Within LAK with a full core hole on r²SCAN geometries, the mean spectrum of 32 random O atoms in amorphous mixed oxide of indium, gallium and zinc in the atomic proportions 1:2:1 (no defects, spectrum broadened by 1 eV and calibrated in energy to the experimental ZnO peak) (remark: such values missed their lab check; a learned potential made the glass) is found to have an O K-edge absorption onset at a cross section of 0.25 Mb of 532.09 eV, an O K-edge absorption centroid position in the 528–548 eV window of 538.57 eV and an E$_{peak}$ of the O K-edge absorption (single peak) of 534.3 eV.